Computed values

Crystal & Symmetry & System & Functional & Remark & Surface energy [J/m2] \\
\hline
(100) Pb3 Se4 Sn1 surface & I4/mmm & 12.1-Å-thick slab & LDA & doubtful: it includes the strain energy of another functional's geometry & 0.26 \\